First-principles data

compound  system  method  remark  energy relative to bulk rutile (P42/mnm) [meV per cation]  bulk energy difference ΔE (parent crystal minus P42/mnm rutile) [meV per cation]
free-standing (001)-oriented anatase TiO2 film (I41/amd, 4 cation layers thick)  nothing adsorbed on either face  LDA on r²SCAN+rVV10 geometries  not checked against measurements; these methods wrongly put other TiO2 phases below rutile  556.5  -35.8